Computed values

## rhombohedral Al1 Ga1 In2 O6 [R3, No. 146], under biaxial strain of -4.5% in the (0001) plane
SevenNet-0 (machine-learned potential) results
total energy per atom referenced to zero strain: 54.22 meV per atom
average of the two in-plane principal stresses (tension taken as positive): -18.10 GPa

## ZnWO4 [P2/c], +1.5% uniaxial strain along [100], other dimensions held
LDA results
total energy per atom referenced to zero strain: 1.944 meV per atom
uniaxial stress (tension positive): 3.827 GPa

## AuTe2I [Pmma], -3% biaxial strain in the (010) plane
r²SCAN results
total energy per atom referenced to zero strain: 11.50 meV per atom
average of the two in-plane principal stresses (tension taken as positive): -1.945 GPa

## cubic perovskite strontium titanium oxide, under biaxial strain of +1% in the (001) plane
rigid-ion Morse (force field) results
total energy per atom referenced to zero strain: 1.870 meV per atom
average of the two in-plane principal stresses (tension taken as positive): 2.443 GPa

## orthorhombic Nb1 O4 Ti1 [Cmmm, No. 65], -2.25% uniaxial strain parallel to [100]
PET-MAD-S 1.6 (machine-learned potential) results
total energy per atom referenced to zero strain: 7.993 meV per atom
uniaxial stress (tension positive): -10.37 GPa

## trigonal Al2 As1 P1 [P3m1, No. 156], (0001) biaxial strain, ε_∥ = +2%, ε_⊥ = 0
r²SCAN results
total energy per atom referenced to zero strain: 10.79 meV per atom
average of the two in-plane principal stresses (tension taken as positive): 3.811 GPa

## tetragonal Ge1 Hf4 O16 Si2 Sn1 [P-4m2, No. 115], -0.8% uniaxial strain parallel to [001]
MACE-MPA-0 (machine-learned potential) results
total energy per atom referenced to zero strain: 0.783 meV per atom
uniaxial stress (tension positive): -2.670 GPa

## S1 Se3 Sn1 Ti1, two-dimensional crystal, uniaxially strained by -1% along a shortest lattice vector
LDA results
total energy per atom referenced to zero strain: 0.909 meV per atom
uniaxial stress as force per unit width (positive for tension): -0.712 N/m

## Ta2TiVC4 [C2/m], +2.4% uniaxial strain along [010], other dimensions held
PET-OMAD-S (machine-learned potential) results
total energy per atom referenced to zero strain: 8.408 meV per atom
uniaxial stress (tension positive): 10.96 GPa

## orthorhombic Br1 Cl3 K4 [Pmmm, No. 47], under biaxial strain of +2.4% in the (010) plane
PET-MAD-S 1.6 (machine-learned potential) results
total energy per atom referenced to zero strain: 3.320 meV per atom
average of the two in-plane principal stresses (tension taken as positive): 0.754 GPa

## alpha-quartz beryllium difluoride, under biaxial strain of -0.75% in the (0001) plane
MACE-MPA-0+D3(BJ) (machine-learned potential) results
total energy per atom referenced to zero strain: 0.250 meV per atom
average of the two in-plane principal stresses (tension taken as positive): -0.464 GPa

## rhombohedral Ge5 Si9 [R3m, No. 160], (10-10) biaxial strain, ε_∥ = +3%, ε_⊥ = 0
MACE-MPA-0 (machine-learned potential) results
total energy per atom referenced to zero strain: 21.61 meV per atom
average of the two in-plane principal stresses (tension taken as positive): 5.037 GPa

## trigonal As5 Ga4 In2 Sb1 [P3m1, No. 156], uniaxial [11-20] strain of +2%, laterally clamped
PET-OMat-S (machine-learned potential) results
total energy per atom referenced to zero strain: 2.745 meV per atom
uniaxial stress (tension positive): 1.622 GPa

## tetragonal Hf1 O8 Zr3 [P-4m2, No. 115], -1% uniaxial strain parallel to [110]
GGA-PBEsol results
total energy per atom referenced to zero strain: 1.574 meV per atom
uniaxial stress (tension positive): -4.408 GPa

## Ta4WTi2C7 [Cm], -1.6% biaxial strain in the (001) plane
r²SCAN results
total energy per atom referenced to zero strain: 11.99 meV per atom
average of the two in-plane principal stresses (tension taken as positive): -11.17 GPa

## trigonal Si1 Sn1 [P3m1, No. 156], (0001) biaxial strain, ε_∥ = -1.5%, ε_⊥ = 0
GGA-PBE results
total energy per atom referenced to zero strain: 5.891 meV per atom
average of the two in-plane principal stresses (tension taken as positive): -2.328 GPa